First-principles data

| formula | system | functional | remark | standard deviation over atoms of the initial-state Zn 1s shift [eV] | lowest initial-state Zn 1s binding-energy shift (relative to their mean) [eV] | highest initial-state Zn 1s binding-energy shift (relative to their mean) [eV] |
|---|---|---|---|---|---|---|
| underdense amorphous InGaZnO4 of density 5.53 g/cm³ | 24 Zn atoms, melt-quench model no. 2, without defects | r2SCAN | not checked against measurements; a learned potential made the glass | 0.39 | -0.72 | 1.05 |